Calculated properties

* gas-phase reaction cod → cyclo[CCH2CH2CHCHCH2CH2CH] + H, cod: 1,5-cyclooctadiene: a collision-limit estimate on ωB97M(2)//PBE0-D3(BJ) with Lindemann falloff (remark: not checked against measurements) log10 of an upper bound on the rate constant in s⁻¹ (300 °C, in 100 Pa of N2) -22.6
* Na in place of Pb at the head-to-tail 90° domain wall on (101) in tetragonal PbTiO3, charge -1, defect at (0, 0, 0) of the non-polar parent's cell, one defect per 89 Å² of wall: r²SCAN+rVV10 (remark: not checked against measurements; the periodic cell distorts the wall's potential step; uncorrected for its images' field, which can attract the wall; a lower bound) highest overall climb for the wall to pass the defect (easier direction) 0.109 eV, highest overall climb for the wall to pass the defect (harder direction) 0.145 eV